Computed values

Al₂O₃/cation-terminated In₀.₅Ga₀.₅As(001), O atom (bonded to 1 Si at 1.70 Å, 1 Al at 1.88 Å and 1 In at 2.36 Å; bonded to the added Si; 0.4 Å into the amorphous Al2O3 from the interface) at a Ga dangling bond (backed by two As and one O) with Si in place of the Ga (charge 0; 0.2 Å into the In0.5Ga0.5As from the interface) in a stack
functional: r2SCAN ΔSCF on HSE06 geometries
remark: atoms' shifts narrowly missed their lab check; one small model of the interface; the alloy is an ordered stand-in
O 1s core-level shift (CLS) referenced to the same atom in the defect-free cell: 0.57 eV

amorphous indium-gallium oxide (1:1 In:Ga), O atom (bonded to 4 In; 2.85 Å from the defect) at an O vacancy holding one H (charge -1; as H on metal; the missing O was bonded to 3 In and 1 Ga; nearest metals Ga at 1.9 Å, In at 2.4 Å, In at 2.6 Å, In at 2.7 Å and In at 3.1 Å)
functional: r2SCAN meta-GGA
remark: such values missed their lab check; a learned potential made the glass; it may ionize in a larger cell; metals trap two of the electrons, and in HSE06 such forms are almost never as stable as charge +1; includes a lasting rearrangement of the glass
electric quadrupole coupling constant C_Q of the O-17 nucleus: -2.42 MHz
ηQ: 0.73